Calculated properties

formula  space group  case  theory  remark  result
BaPtAuAs₂  Cmme  substitutional Rb impurity at the Ba site, 1 out of 6  DFT (PBEsol)  -  DOS within ~0.4 eV of E_F 0.315 states/eV per atom
Ta₃Ti₂VC₆  P-1  -  DFT (r2SCAN)  -  DOS within ~0.4 eV of E_F 0.344 states/eV per atom
ScHf5N5  P-1  P substituting for N (site 2 of 3), 1 in 15  DFT (r2SCAN)  -  DOS within ~0.4 eV of E_F 0.316 states/eV per atom
LuB2C  Pbam  Ge substituting for C, 1 in 8  optB88-vdW  -  DOS within ~0.4 eV of E_F 0.189 states/eV per atom
IrCuS₃  C2/m  -  DFT (LDA)  -  DOS within ~0.4 eV of E_F 0.483 states/eV per atom
GaAl₂N₂As  P3m1  substitutional Cd impurity at the Al site (site 3 of 4), 1 out of 16  DFT (LDA)  -  DOS within ~0.4 eV of E_F 0.085 states/eV per atom
In₅N₂PAs₂  Imm2  neutral N-site vacancy, 30-atom supercell  DFT (LDA)  -  DOS within ~0.4 eV of E_F 0.165 states/eV per atom
Co₇Pd₄Ni₃  P3m1  -  HISS  doubtful: the cell isn't fully relaxed  DOS within ~0.4 eV of E_F 0.319 states/eV per atom; electron spin polarization in an energy window around E_F -31.56 %; maximum site-projected spin moment 2.396 Bohr magnetons
ordered CuSn₀.₇₅Si₀.₂₅P₂  C2  -  DFT (r2SCAN)  -  DOS within ~0.4 eV of E_F 0.443 states/eV per atom
Pt₃Pd₁₃  Amm2  neutral Pt-on-Pd antisite (site 7 of 7), 32-atom supercell  hybrid DFT (HSE06)  -  DOS within ~0.4 eV of E_F 1.246 states/eV per atom
TiTe₂  R-3m  -  HSE06+D3(BJ)  -  DOS within ~0.4 eV of E_F 0.301 states/eV per atom
Hf₂TiNi₂  C2/m  -  GAM  -  DOS within ~0.4 eV of E_F 1.162 states/eV per atom
La₄GeP₂  Cmcm  -  DFT (PBEsol)  -  DOS within ~0.4 eV of E_F 0.688 states/eV per atom; Voigt–Reuss–Hill shear modulus 25.17 GPa; E_VRH 66.36 GPa; ν_H 0.318; isotropic aggregate V_P 4.075 km s⁻¹; isotropic aggregate V_S 2.104 km s⁻¹
Heusler FeCo₂Ge  -  substitutional As impurity at the Fe site, 1 out of 8  DFT (PBEsol)  -  DOS within ~0.4 eV of E_F 1.129 states/eV per atom; electron spin polarization in an energy window around E_F -65.61 %; net spin magnetisation per cell 40.29 Bohr magnetons; maximum site-projected spin moment 2.844 Bohr magnetons
La3Ru2  R-3c  -  DFT (r2SCAN)  -  DOS within ~0.4 eV of E_F 0.598 states/eV per atom
Hf₄Ni₃P₈  P-4m2  substitutional Se impurity at the P site (site 3 of 4), 6.25% Se doping  optB88-vdW  -  DOS within ~0.4 eV of E_F 0.425 states/eV per atom
Ca₂Zn₃GaGe₄  C222  -  SG4  -  DOS within ~0.4 eV of E_F 0.238 states/eV per atom
Ca4AgAu3Pb8  I-42m  -  DFT (r2SCAN)  -  DOS within ~0.4 eV of E_F 0.442 states/eV per atom; alloy formation enthalpy from the P4/nmm parent compounds CaAgPb₂ and CaAuPb₂ -1.259 meV atom⁻¹
HfSnS₃Te  Cm  neutral Hf-site vacancy (4-fold site), 24-atom supercell  rVV10  -  DOS within ~0.4 eV of E_F 0.137 states/eV per atom
CaIr₂Ge₂  I4/mmm  substitutional Ru impurity at the Ir site, 1 out of 10  DFT (r2SCAN)  -  DOS within ~0.4 eV of E_F 0.292 states/eV per atom
Y₃Ni₂Zn  P4/mmm  neutral interstitial H, 24-atom supercell  DFT (PBEsol)  -  DOS within ~0.4 eV of E_F 0.667 states/eV per atom
Mg₅Ga₂  C2/c  -  DFT (PBEsol)  -  DOS within ~0.4 eV of E_F 0.340 states/eV per atom
Ba₄N₂F  R-3m  substitutional C impurity at the N site, 1 out of 8  DFT (PBEsol)  -  DOS within ~0.4 eV of E_F 0.308 states/eV per atom
Ti6CuGa2  P-62m  neutral Ga vacancy, 27-atom cell  r2SCAN+D3(BJ)-ATM  -  DOS within ~0.4 eV of E_F 1.280 states/eV per atom